Calculated properties

Compound & Symmetry & System & Theory & Remark & Result \\
\hline
SrAlO3 & Pm-3m & on the lattice of SrFeO3 & r2SCAN+SOC & - & DOS near EF (about ±0.2 eV) 0.741 states/eV per atom \\
TaMoTiC3 & P3m1 & pressure: 12 GPa & MS2 & - & DOS near EF (about ±0.2 eV) 0.377 states/eV per atom \\
Pd5Re & Cmmm & under biaxial strain of -2.4% in the (001) plane & HSE06 & - & DOS near EF (about ±0.2 eV) 0.645 states/eV per atom; strain energy 17.00 meV atom⁻¹; average in-plane stress (tensile positive) -8.212 GPa \\
trimanganese silicide & Fm-3m & under biaxial strain of -0.5% in the (001) plane & LDA & - & magnetization M 0.33 μB per atom \\
ScTlF6 & R-3 & - & r2SCAN & - & B0 15 GPa \\
FeCo4Cu3 & Pmmm & - & r2SCAN & - & DOS near EF (about ±0.2 eV) 0.500 states/eV per atom; spin polarisation in the vicinity of the Fermi level -57.90 %; largest local spin magnetic moment μ_spin 3.092 μ_B \\
AlFeCo7Ta3 & P3m1 & - & HSEsol & - & magnetization M 1.38 μB per atom \\
Zn3CuS4 & P-43m & +2% uniaxial strain along [111] & PBEsol+DMFT & - & long-time d-shell moment in the paramagnet (maximum over sites) 0.056 μ_B; largest instantaneous d-shell magnetic moment 0.462 μ_B; quasiparticle mass enhancement 1.030 \\
AlScN2 & Cm & - & LAK & - & calculated energy gap 1.24 eV \\
HgMn3S2Se2 & R3m & - & LDA & - & DOS near EF (about ±0.2 eV) 0.316 states/eV per atom; spin polarisation in the vicinity of the Fermi level -71.96 %; largest local spin magnetic moment μ_spin 4.687 μ_B \\
In2PtGeO6 & R3 & ε_[0001] = +3.6%, uniaxial & vdW-DF2 & - & volume per atom 14.1 Å3/atom \\
C6H2I2N2O & P212121 & - & rVV10 & - & directional harmonic mean hole mass ⟨1/mh*⟩⁻¹ 1.448 m_0; polycrystalline shear modulus in the Voigt-Reuss-Hill approximation 4.81 GPa; VRH Young's modulus 12.72 GPa; Hill-averaged Poisson ratio 0.322 \\
Mn3CrHf2 & R-3m & under biaxial strain of +2.4% in the (10-10) plane & r2SCAN & doubtful & magnetization M 0.53 μB per atom \\
anti-CdCl2-type cesium oxide & - & under biaxial strain of -1.5% in the (0001) plane & PBEsol & without LO-TO splitting & top zone-centre optical mode 299 1/cm \\
Ga2AlIn3P3Sb3 & P31m & - & LAK & - & directional harmonic mean hole mass ⟨1/mh*⟩⁻¹ 0.186 m_0 \\
C12H14Ru & P212121 & at 1.5 GPa & rVV10 & - & lowest zone-centre optic mode frequency (negative when imaginary) 40.95 1/cm \\
Al5Co3Mn3Ge & Cmm2 & - & r2SCAN & - & volume per atom 12.5 Å3/atom \\
Hg4PbS5 & I4/mmm & using the PbCd4S5 cell parameters & r2SCAN & - & DOS near EF (about ±0.2 eV) 0.241 states/eV per atom \\
Pb4CdTe5 & I4/mmm & -1% biaxial strain in the (001) plane & HSE06 & - & calculated minimum direct band gap 1.293 eV; strain energy 2.559 meV atom⁻¹; average in-plane stress (tensile positive) -1.188 GPa \\
Al2Bi2BaO7 & R32 & under uniaxial strain of -3% in the [0001] direction, other dimensions fixed & M06-2X & - & calculated minimum direct band gap 7.530 eV \\
VBiCl6 & R-3 & - & HSE06 & - & calculated energy gap 2.57 eV \\
alpha-lithium nitride & - & under biaxial strain of -1.2% in the (0001) plane & PBEsol & doubtful & average electron effective mass 0.36 m_0 \\
Mg2RuCu & P4/mmm & +3% biaxial strain in the (110) plane & HSE06 & - & volume per atom 15.5 Å3/atom \\
MgIn2SiSn2 & Ibam & - & PBEsol & - & lowest zone-centre optic mode frequency (negative when imaginary) 14.20 1/cm \\